Rb7Mn12Sb12 (C2/m) was studied in r2SCAN+rVV10, where its Bader volume averaged over Rb sites equals 29.4 Å³, its Bader volume averaged over Mn sites equals 16.5 Å³ and its Bader volume averaged over Sb sites equals 42.6 Å³.
Within r2SCAN, tetragonal Nb2PaCaO8 (I-4) is found to have a Bader volume averaged over Ca sites of 11.2 Å³, a Bader volume averaged over Pa sites of 16.1 Å³, a Bader volume averaged over Nb sites of 9.9 Å³ and a Bader volume averaged over O sites of 13.4 Å³.
CsKBi2O4 (C2) was studied in r2SCAN, where its Bader volume averaged over Cs sites equals 33.8 Å³, its Bader volume averaged over K sites equals 21.9 Å³, its Bader volume averaged over Bi sites equals 26.5 Å³ and its Bader volume averaged over O sites equals 17.5 Å³.
rhombohedral Ag3TeS3I (R3m) was studied in r2SCAN+rVV10, where its Bader volume averaged over Ag sites equals 20.7 Å³, its Bader volume averaged over Te sites equals 29.6 Å³, its Bader volume averaged over S sites equals 25.3 Å³ and its Bader volume averaged over I sites equals 40.9 Å³.
Lu(SeO3)F (P21/m) was studied in r2SCAN, where its Bader volume averaged over Lu sites equals 11.7 Å³, its Bader volume averaged over Se sites equals 18.2 Å³, its Bader volume averaged over O sites equals 16.0 Å³ and its Bader volume averaged over F sites equals 17.4 Å³.
Within r2SCAN, Zr4GeAs (P4/mcc) is found to have a Bader volume averaged over Zr sites of 18.8 Å³, a Bader volume averaged over Ge sites of 22.2 Å³ and a Bader volume averaged over As sites of 22.0 Å³.
orthorhombic ScY2SbO7 (Imma) was studied in r2SCAN, where its Bader volume averaged over Y sites equals 12.5 Å³, its Bader volume averaged over Sc sites equals 8.4 Å³, its Bader volume averaged over Sb sites equals 8.9 Å³ and its Bader volume averaged over O sites equals 13.7 Å³.
monoclinic IrNiSe4 (P2/m) was studied in r2SCAN+rVV10, where its Bader volume averaged over Ni sites equals 10.9 Å³, its Bader volume averaged over Ir sites equals 17.0 Å³ and its Bader volume averaged over Se sites equals 21.5 Å³.
MgCr3Am4O12 (P-1) was studied in r2SCAN+U, where its Bader volume averaged over Mg sites equals 4.2 Å³, its Bader volume averaged over Cr sites equals 7.3 Å³, its Bader volume averaged over Am sites equals 16.4 Å³ and its Bader volume averaged over O sites equals 11.4 Å³.
Within r2SCAN, tetragonal BiRhNa (P4/nmm) is found to have a Bader volume averaged over Na sites of 9.8 Å³, a Bader volume averaged over Rh sites of 21.3 Å³ and a Bader volume averaged over Bi sites of 38.2 Å³.
monoclinic Ni2Sr2As2N (C2/m) was studied in r2SCAN, where its Bader volume averaged over Sr sites equals 18.4 Å³, its Bader volume averaged over Ni sites equals 13.6 Å³, its Bader volume averaged over As sites equals 27.1 Å³ and its Bader volume averaged over N sites equals 14.0 Å³.
CaMn2C2 (I4/mmm) was studied in r2SCAN, where its Bader volume averaged over Ca sites equals 13.2 Å³, its Bader volume averaged over Mn sites equals 9.8 Å³ and its Bader volume averaged over C sites equals 14.7 Å³.
Within r2SCAN, tetragonal Ga12RhCa2 (P4/mmm) is found to have a Bader volume averaged over Ca sites of 14.5 Å³, a Bader volume averaged over Rh sites of 20.2 Å³ and a Bader volume averaged over Ga sites of 19.8 Å³.
orthorhombic Au5La2Si3 (Ibam) was studied in r2SCAN, where its Bader volume averaged over La sites equals 21.6 Å³, its Bader volume averaged over Au sites equals 23.1 Å³ and its Bader volume averaged over Si sites equals 14.9 Å³.
Within r2SCAN, tetragonal Sn3Ru4Zr (I4/mmm) is found to have a Bader volume averaged over Zr sites of 12.5 Å³, a Bader volume averaged over Ru sites of 18.1 Å³ and a Bader volume averaged over Sn sites of 15.8 Å³.
tetragonal Zn9Pd2Y (I41/amd) was studied in r2SCAN, where its Bader volume averaged over Y sites equals 16.9 Å³, its Bader volume averaged over Pd sites equals 18.7 Å³ and its Bader volume averaged over Zn sites equals 14.6 Å³.
Within r2SCAN, orthorhombic Zn5Y6Ge (Cmmm) is found to have a Bader volume averaged over Y sites of 17.4 Å³, a Bader volume averaged over Zn sites of 26.8 Å³ and a Bader volume averaged over Ge sites of 32.0 Å³.
Within r2SCAN, cubic InPt4Ba (F-43m) is found to have a Bader volume averaged over Ba sites of 20.6 Å³, a Bader volume averaged over Pt sites of 19.7 Å³ and a Bader volume averaged over In sites of 19.0 Å³.
Within r2SCAN, orthorhombic MoMg2SrN4 (Pmn21) is found to have a Bader volume averaged over Sr sites of 17.7 Å³, a Bader volume averaged over Mg sites of 5.6 Å³, a Bader volume averaged over Mo sites of 11.8 Å³ and a Bader volume averaged over N sites of 19.1 Å³.
Within r2SCAN, Li4SnSb2 (R-3m) is found to have a Bader volume averaged over Li sites of 4.1 Å³, a Bader volume averaged over Sn sites of 29.9 Å³ and a Bader volume averaged over Sb sites of 54.3 Å³.
Within r2SCAN+rVV10, BaZnBi2 (I4/mmm) is found to have a Bader volume averaged over Ba sites of 28.7 Å³, a Bader volume averaged over Zn sites of 18.4 Å³ and a Bader volume averaged over Bi sites of 39.6 Å³.
K2CN2 (C2/m) was studied in r2SCAN, where its Bader volume averaged over K sites equals 20.2 Å³, its Bader volume averaged over C sites equals 7.0 Å³ and its Bader volume averaged over N sites equals 21.0 Å³.
Within r2SCAN, orthorhombic Sn8Au2Pd3 (Cmmm) is found to have a Bader volume averaged over Pd sites of 19.9 Å³, a Bader volume averaged over Au sites of 25.0 Å³ and a Bader volume averaged over Sn sites of 23.4 Å³.
monoclinic MnCoLi3O5 (C2/m) was studied in r2SCAN+U, where its Bader volume averaged over Li sites equals 2.8 Å³, its Bader volume averaged over Co sites equals 7.1 Å³, its Bader volume averaged over Mn sites equals 6.5 Å³ and its Bader volume averaged over O sites equals 11.8 Å³.